## CaFeNiSi2 (calcium iron nickel silicide) (I-4m2, No. 119), neutral silicon monovacancy (VSi), calculated in a cell of 45 atoms
r2SCAN results
density of states within about 0.4 eV of the Fermi level: 0.605 states/eV per atom
spin polarisation near the Fermi level: -11.59 %
net spin moment of the cell: 18.9 μB
largest spin moment on one atom: 2.883 μB

## Ti5Pt3Ni2Ge5 (titanium platinum nickel germanide) (C2, No. 5), indium incorporated on the germanium sublattice (InGe) (site 1 of 3), 1-in-10 replacement
optB88-vdW results
remark: doubtful: it includes the strain energy of another functional's geometry
substitution energy: 1.35 eV

## CuSnBiSe3 (copper tin bismuth selenide) (P2_1/m, No. 11), (010) facet, 8.1 Å thick film
r2SCAN results
surface energy: 0.21 J/m²

## (010)-oriented Hf6CN5 surface (Cmmm, No. 65), 20.4 Å thick film
r2SCAN results
density of states within about 0.2 eV of the Fermi level: 0.249 states/eV per atom